| crystal | space group | system | method | computed energy gap [eV] |
|---|---|---|---|---|
| TiZr2HfS8 | P2 | freestanding sheet, 2 ML | HSE06+D3 | 1.56 |
| TiHf3Se8 | P-3m1 | - | r2SCAN+D3(BJ) | 0.37 |
| (100) NiYb2BaO5 surface | Immm | 5.5 Å thick film | LDA | 0.00 |
| (010) Mg2CaS3 surface | Immm | 10.8 Å thick film | HSE06 | 4.15 |
| NiCoRu | I4mm | - | HSE06 | 0.00 |
| (100) MnSrGe surface | P4/nmm | 9.9 Å thick film | HSE12 | 0.00 |
| ZrBi3Na3S8 | R-3m | - | HSE06 | 2.55 |
| RuIr2Co2 | - | (0001) film, about 10 Å thick (on the ordered crystal's own axes), with Cu for the outermost Ir | HSE06 | 0.00 |
| K2CsI2Br | Cmmm | - | MS-PBEl | 4.68 |
| (10-11) Sn2Ni3 surface | R-3m | 8.8 Å thick film | HSE06 | 0.00 |
| V2MoCr | P4/mmm | (110) surface, 4.2 Å film | r2SCAN | 0.00 |
| (110) NiSc2Mg surface | P4/mmm | 9.0 Å thick film | r2SCAN | 0.00 |